Calculations on a (001)-oriented surface of alpha-cristobalite SiO2 (7.1 Å thick film) with LDA yield a surface energy of 2.34 J/m². As measured, SiO2 (phase not stated) has a mean surface energy of 0.3 J/m².